Calculated properties

compound  system  functional  remark  result
low-density amorphous SiO2  one Ar atom, at one cell's bottleneck, in a ring of 10 Si and 10 O atoms, centred 2.87 Å from the nearest atom of the undisturbed glass, closest contact Ar to O 2.97 Å  r2SCAN+rVV10  not checked against measurements; the glass is a bond-switching model; the top is approximate, as no saddle converged  gas permeation barrier, taken as the maximum insertion energy along the easiest path through the glass with respect to the free gas -0.06 eV; ETS − E_min for diffusion (TS: highest point of the easiest path through the glass, min: lowest-energy site) 0.17 eV; zero-point vibrational energy correction to the permeation barrier height 0.01 eV
porous OSG (SiCOH) network of composition Si27C18O45H54 with three Si atoms for every two methyl groups  one CH4 molecule  PBE0-D3(BJ) on r2SCAN+rVV10 geometries  not checked against measurements; the glass is a bond-switching model; in some cells a lower path may be missing, or the top is approximate, as no saddle converged, or one of the path's saddles is unconfirmed, so the barrier may be too low, or the gas only turns or shifts at the saddle, or what the saddle joins is unconfirmed  median activation energy of permeability for 5 model cells (peak of the lowest-barrier path across the glass, gas-phase reference) -0.16 eV; activation energy for diffusion, from the most stable site to the top of the easiest path through the glass (median of 5 cells) 0.11 eV